Relaxed structures from a DFT study of HCO adsorbed on Ru(0001) precovered with 2.9 CH2CHCH2 per nm²

They can include metastable forms and reference structures, such as a clean host or a free molecule. Learned potentials proposed many of the starting structures, and made any amorphous part.

A slab (C10H16ORu64), relaxed in rev-vdW-DF2 with the first 32 atoms held:
91
Lattice="10.8425 0 0 -5.4212 9.3898 0 0 0 22.5" pbc="T T F"
Ru 0 1.565 6
Ru 2.711 1.565 6
Ru 5.421 1.565 6
Ru 8.132 1.565 6
Ru -1.355 3.912 6
Ru 1.355 3.912 6
Ru 4.066 3.912 6
Ru 6.777 3.912 6
Ru -2.711 6.26 6
Ru 0 6.26 6
Ru 2.711 6.26 6
Ru 5.421 6.26 6
Ru -4.066 8.607 6
Ru -1.355 8.607 6
Ru 1.355 8.607 6
Ru 4.066 8.607 6
Ru 1.355 0.783 8.138
Ru 4.066 0.783 8.138
Ru 6.777 0.783 8.138
Ru 9.487 0.783 8.138
Ru 0 3.13 8.138
Ru 2.711 3.13 8.138
Ru 5.421 3.13 8.138
Ru 8.132 3.13 8.138
Ru -1.355 5.477 8.138
Ru 1.355 5.477 8.138
Ru 4.066 5.477 8.138
Ru 6.777 5.477 8.138
Ru -2.711 7.825 8.138
Ru 0 7.825 8.138
Ru 2.711 7.825 8.138
Ru 5.421 7.825 8.138
Ru 2.716 1.54 10.247
Ru 4.087 3.913 10.245
Ru 0.013 1.564 10.275
Ru 5.434 1.561 10.273
Ru 8.15 1.562 10.251
Ru -1.35 3.904 10.287
Ru 1.347 3.918 10.253
Ru 6.782 3.916 10.278
Ru -2.707 6.248 10.26
Ru 0.017 6.253 10.26
Ru 2.715 6.257 10.281
Ru 5.427 6.263 10.261
Ru -4.059 8.591 10.265
Ru -1.351 8.601 10.277
Ru 1.365 8.604 10.254
Ru 4.069 8.605 10.27
Ru 1.323 0.786 12.301
Ru 4.08 0.757 12.31
Ru 9.529 0.779 12.327
Ru 2.719 3.072 12.336
Ru 5.42 3.126 12.326
Ru 4.036 5.5 12.326
Ru -0.006 7.812 12.322
Ru 5.429 7.84 12.323
Ru 6.785 0.808 12.372
Ru 0.025 3.092 12.379
Ru 8.131 3.134 12.365
Ru -1.32 5.483 12.412
Ru 1.433 5.463 12.406
Ru 6.769 5.471 12.379
Ru -2.693 7.836 12.38
Ru 2.717 7.836 12.365
H 0.017 6.309 13.44
C -1.346 3.856 13.767
C 3.896 2.669 14.198
C 2.721 4.92 14.24
H 4.888 3.19 14.349
C -4.049 7.138 14.345
C 8.087 0.14 14.364
H 9.069 0.678 14.431
H 3.745 5.39 14.364
H 5.815 7.692 14.389
C 6.918 0.948 14.536
C 2.724 3.476 14.461
C 6.723 5.71 14.537
C -2.885 7.958 14.537
C 2.706 8.098 14.513
H 3.914 1.666 14.653
H -3.079 8.992 14.847
H 7.086 1.982 14.856
H 5.774 5.34 14.937
H 2.037 5.5 14.874
H 3.632 7.689 14.932
H 6.055 0.462 15.007
H 1.888 3.037 15.013
O -1.331 3.818 14.976
H 7.596 5.245 15.005
H -2.029 7.492 15.035
H 1.803 7.654 14.951

A slab (C10H16ORu64), relaxed in rev-vdW-DF2 with the first 32 atoms held:
91
Lattice="10.8425 0 0 -5.4212 9.3898 0 0 0 22.5" pbc="T T F"
Ru 0 1.565 6
Ru 2.711 1.565 6
Ru 5.421 1.565 6
Ru 8.132 1.565 6
Ru -1.355 3.912 6
Ru 1.355 3.912 6
Ru 4.066 3.912 6
Ru 6.777 3.912 6
Ru -2.711 6.26 6
Ru 0 6.26 6
Ru 2.711 6.26 6
Ru 5.421 6.26 6
Ru -4.066 8.607 6
Ru -1.355 8.607 6
Ru 1.355 8.607 6
Ru 4.066 8.607 6
Ru 1.355 0.783 8.138
Ru 4.066 0.783 8.138
Ru 6.777 0.783 8.138
Ru 9.487 0.783 8.138
Ru 0 3.13 8.138
Ru 2.711 3.13 8.138
Ru 5.421 3.13 8.138
Ru 8.132 3.13 8.138
Ru -1.355 5.477 8.138
Ru 1.355 5.477 8.138
Ru 4.066 5.477 8.138
Ru 6.777 5.477 8.138
Ru -2.711 7.825 8.138
Ru 0 7.825 8.138
Ru 2.711 7.825 8.138
Ru 5.421 7.825 8.138
Ru 5.436 1.559 10.249
Ru -1.337 3.908 10.24
Ru -2.706 6.264 10.246
Ru -0.005 6.267 10.246
Ru 4.071 8.604 10.25
Ru 0.011 1.558 10.277
Ru 2.726 1.56 10.275
Ru 8.144 1.558 10.279
Ru 1.353 3.928 10.27
Ru 4.075 3.907 10.264
Ru 6.771 3.911 10.273
Ru 2.715 6.256 10.265
Ru 5.43 6.265 10.279
Ru -4.061 8.613 10.266
Ru -1.353 8.609 10.273
Ru 1.356 8.596 10.278
Ru 1.367 0.78 12.303
Ru 6.773 0.767 12.322
Ru 0.003 3.116 12.316
Ru 2.686 3.132 12.33
Ru 8.149 3.127 12.314
Ru 4.091 5.469 12.303
Ru 6.766 5.49 12.331
Ru -2.713 7.833 12.334
Ru 0.049 7.808 12.313
Ru 2.678 7.827 12.332
Ru 4.071 0.755 12.38
Ru 9.485 0.776 12.38
Ru 5.445 3.138 12.373
Ru -1.343 5.477 12.412
Ru 1.397 5.484 12.436
Ru 5.416 7.824 12.378
C -1.425 4.05 14.178
C 1.938 4.825 14.216
C -2.717 6.187 14.156
H 8.467 3.459 14.344
H 6.266 0.999 14.446
C 5.313 1.582 14.38
O 2.406 3.649 14.406
H 7.155 5.637 14.36
C 4.104 8.653 14.397
C 4.11 0.812 14.548
C 5.433 3.011 14.532
C -1.51 5.46 14.513
C 5.268 7.826 14.544
H 3.114 8.137 14.462
C 9.512 0.69 14.552
H -0.567 3.499 14.605
H -2.789 7.213 14.57
H 8.585 1.13 14.933
H 6.391 3.359 14.93
H 5.09 6.803 14.893
H -1.175 9.181 14.919
H -0.424 1.128 14.986
H 3.25 1.34 14.974
H 4.565 3.517 14.967
H -4.709 8.309 15.014
H 1.801 5.428 15.148
H -0.727 5.94 15.105

A slab (C10H16ORu64), relaxed in rev-vdW-DF2 with the first 32 atoms held:
91
Lattice="10.8425 0 0 -5.4212 9.3898 0 0 0 22.5" pbc="T T F"
Ru 0 1.565 6
Ru 2.711 1.565 6
Ru 5.421 1.565 6
Ru 8.132 1.565 6
Ru -1.355 3.912 6
Ru 1.355 3.912 6
Ru 4.066 3.912 6
Ru 6.777 3.912 6
Ru -2.711 6.26 6
Ru 0 6.26 6
Ru 2.711 6.26 6
Ru 5.421 6.26 6
Ru -4.066 8.607 6
Ru -1.355 8.607 6
Ru 1.355 8.607 6
Ru 4.066 8.607 6
Ru 1.355 0.783 8.138
Ru 4.066 0.783 8.138
Ru 6.777 0.783 8.138
Ru 9.487 0.783 8.138
Ru 0 3.13 8.138
Ru 2.711 3.13 8.138
Ru 5.421 3.13 8.138
Ru 8.132 3.13 8.138
Ru -1.355 5.477 8.138
Ru 1.355 5.477 8.138
Ru 4.066 5.477 8.138
Ru 6.777 5.477 8.138
Ru -2.711 7.825 8.138
Ru 0 7.825 8.138
Ru 2.711 7.825 8.138
Ru 5.421 7.825 8.138
Ru 5.436 1.564 10.248
Ru -1.333 3.913 10.248
Ru 8.13 1.55 10.256
Ru -0.012 1.569 10.289
Ru 2.724 1.569 10.258
Ru 1.368 3.923 10.291
Ru 4.074 3.894 10.26
Ru 6.768 3.912 10.25
Ru -2.7 6.264 10.281
Ru 0.003 6.258 10.273
Ru 2.71 6.268 10.277
Ru 5.431 6.265 10.263
Ru -4.063 8.601 10.26
Ru -1.359 8.612 10.272
Ru 1.363 8.605 10.27
Ru 4.069 8.611 10.27
Ru 1.359 0.769 12.313
Ru 6.768 0.809 12.31
Ru 0.04 3.08 12.344
Ru 2.704 3.119 12.313
Ru -1.358 5.461 12.32
Ru 4.095 5.483 12.333
Ru 6.779 5.503 12.299
Ru 0.005 7.832 12.317
Ru 5.412 7.84 12.305
Ru 4.094 0.787 12.379
Ru 9.518 0.842 12.387
Ru 5.384 3.153 12.433
Ru 8.11 3.165 12.366
Ru 1.359 5.471 12.382
Ru -2.719 7.803 12.385
Ru 2.725 7.866 12.383
C 5.003 3.87 14.227
C -1.074 2.11 14.262
C 8.385 4.246 14.275
H 1.704 0.452 14.418
H -0.168 2.77 14.417
H -1.52 4.842 14.411
O 4.451 5.008 14.412
C 1.41 7.059 14.369
H 0.424 7.589 14.42
C -2.757 9.266 14.37
C 3.867 0.657 14.529
C 8.503 2.819 14.471
C 1.359 5.628 14.54
C 2.572 7.888 14.542
C -2.871 7.848 14.551
H 7.524 4.746 14.738
H 9.937 1.211 14.877
H 3.71 1.674 14.904
H 0.422 5.236 14.947
H -3.851 7.468 14.86
H 2.383 8.913 14.883
H 4.707 0.147 15.018
H 7.697 2.299 14.997
H 2.251 5.168 14.977
H -2.027 7.344 15.038
H 3.445 7.415 15.005
H 5.269 3.326 15.169

A slab (C10H16ORu64), relaxed in rev-vdW-DF2 with the first 32 atoms held:
91
Lattice="10.8425 0 0 -5.4212 9.3898 0 0 0 22.5" pbc="T T F"
Ru 0 1.565 6
Ru 2.711 1.565 6
Ru 5.421 1.565 6
Ru 8.132 1.565 6
Ru -1.355 3.912 6
Ru 1.355 3.912 6
Ru 4.066 3.912 6
Ru 6.777 3.912 6
Ru -2.711 6.26 6
Ru 0 6.26 6
Ru 2.711 6.26 6
Ru 5.421 6.26 6
Ru -4.066 8.607 6
Ru -1.355 8.607 6
Ru 1.355 8.607 6
Ru 4.066 8.607 6
Ru 1.355 0.783 8.138
Ru 4.066 0.783 8.138
Ru 6.777 0.783 8.138
Ru 9.487 0.783 8.138
Ru 0 3.13 8.138
Ru 2.711 3.13 8.138
Ru 5.421 3.13 8.138
Ru 8.132 3.13 8.138
Ru -1.355 5.477 8.138
Ru 1.355 5.477 8.138
Ru 4.066 5.477 8.138
Ru 6.777 5.477 8.138
Ru -2.711 7.825 8.138
Ru 0 7.825 8.138
Ru 2.711 7.825 8.138
Ru 5.421 7.825 8.138
Ru 2.709 1.548 10.254
Ru 0.002 1.565 10.268
Ru 5.427 1.554 10.275
Ru 8.128 1.562 10.257
Ru -1.342 3.904 10.258
Ru 1.366 3.91 10.274
Ru 4.069 3.903 10.26
Ru 6.787 3.906 10.288
Ru -2.706 6.241 10.253
Ru 0.006 6.249 10.274
Ru 2.715 6.257 10.259
Ru 5.424 6.254 10.275
Ru -4.081 8.615 10.252
Ru -1.343 8.613 10.262
Ru 1.351 8.6 10.254
Ru 4.064 8.606 10.283
Ru 1.399 0.806 12.302
Ru 0.019 3.106 12.325
Ru 2.701 3.1 12.321
Ru 5.426 3.121 12.339
Ru -1.31 5.487 12.325
Ru 6.784 5.491 12.327
Ru 2.69 7.848 12.313
Ru 5.399 7.834 12.312
Ru 6.755 0.716 12.394
Ru 4.058 0.756 12.375
Ru 9.48 0.755 12.392
Ru 8.147 3.142 12.364
Ru 1.377 5.476 12.361
Ru 4.087 5.478 12.38
Ru -2.765 7.832 12.357
Ru -0.037 7.761 12.369
C 5.397 1.139 13.969
C -1.114 6.922 14.229
C -3.65 7.024 14.244
C -1.28 2.251 14.344
O 5.347 2.424 14.288
H -0.298 2.799 14.387
H 2.932 3.586 14.444
C 2.918 4.703 14.373
H -1.19 5.809 14.4
H 7.148 5.906 14.376
C 8.379 3.059 14.514
C 1.637 5.354 14.504
C -2.365 7.637 14.475
C 9.662 0.835 14.555
C 4.176 5.357 14.551
H 6.321 7.511 14.705
H 5.371 0.46 14.85
H -0.24 7.267 14.804
H -0.198 0.463 14.868
H -2.285 4.06 14.92
H 0.834 4.739 14.928
H 5.015 4.734 14.869
H 1.683 6.358 14.947
H 8.815 0.346 15.049
H 7.509 2.567 14.958
H 4.144 6.357 14.998
H -2.325 8.589 15.011

A slab (C10H16ORu64), relaxed in rev-vdW-DF2 with the first 32 atoms held:
91
Lattice="10.8425 0 0 -5.4212 9.3898 0 0 0 22.5" pbc="T T F"
Ru 0 1.565 6
Ru 2.711 1.565 6
Ru 5.421 1.565 6
Ru 8.132 1.565 6
Ru -1.355 3.912 6
Ru 1.355 3.912 6
Ru 4.066 3.912 6
Ru 6.777 3.912 6
Ru -2.711 6.26 6
Ru 0 6.26 6
Ru 2.711 6.26 6
Ru 5.421 6.26 6
Ru -4.066 8.607 6
Ru -1.355 8.607 6
Ru 1.355 8.607 6
Ru 4.066 8.607 6
Ru 1.355 0.783 8.138
Ru 4.066 0.783 8.138
Ru 6.777 0.783 8.138
Ru 9.487 0.783 8.138
Ru 0 3.13 8.138
Ru 2.711 3.13 8.138
Ru 5.421 3.13 8.138
Ru 8.132 3.13 8.138
Ru -1.355 5.477 8.138
Ru 1.355 5.477 8.138
Ru 4.066 5.477 8.138
Ru 6.777 5.477 8.138
Ru -2.711 7.825 8.138
Ru 0 7.825 8.138
Ru 2.711 7.825 8.138
Ru 5.421 7.825 8.138
Ru 0.014 1.558 10.27
Ru 2.716 1.56 10.251
Ru 5.43 1.559 10.269
Ru 8.14 1.564 10.252
Ru -1.346 3.908 10.288
Ru 1.361 3.913 10.252
Ru 4.064 3.911 10.26
Ru 6.781 3.91 10.261
Ru 0.007 6.249 10.278
Ru -2.699 6.253 10.251
Ru 2.718 6.259 10.264
Ru 5.414 6.261 10.28
Ru -4.049 8.609 10.264
Ru -1.348 8.606 10.261
Ru 1.365 8.608 10.267
Ru 4.063 8.589 10.257
Ru 4.077 0.78 12.297
Ru 9.467 0.791 12.286
Ru 5.432 3.117 12.315
Ru 1.351 5.489 12.323
Ru 6.771 5.477 12.316
Ru -0.002 7.796 12.299
Ru 5.43 7.844 12.326
Ru 1.307 0.732 12.353
Ru 6.763 0.784 12.407
Ru 0.001 3.121 12.368
Ru 2.681 3.084 12.365
Ru 8.118 3.139 12.408
Ru 4.084 5.448 12.379
Ru -1.337 5.5 12.378
Ru -2.671 7.807 12.419
Ru 2.691 7.826 12.367
H 6.778 3.885 13.431
C -1.309 3.856 13.786
C -4.54 9.115 14.25
C 2.772 4.534 14.398
H 5.56 8.26 14.353
C 7.777 0.193 14.462
C 2.524 3.126 14.526
C 4.069 5.145 14.528
H 1.883 5.2 14.493
C -2.83 7.256 14.549
C 2.564 8.147 14.502
C -3.171 8.639 14.48
C 6.507 0.82 14.592
H 8.665 0.836 14.611
H -3.639 6.534 14.735
H 5.674 0.193 14.931
H 0.508 0.535 14.894
H 6.476 1.852 14.948
H 1.519 2.846 14.86
H 4.859 4.473 14.884
H 1.721 7.577 14.92
H -2.447 9.373 14.854
H 3.328 2.533 14.979
O -1.292 3.946 14.99
H 4.108 6.127 15
H -1.876 6.968 14.997
H 3.516 7.862 14.96
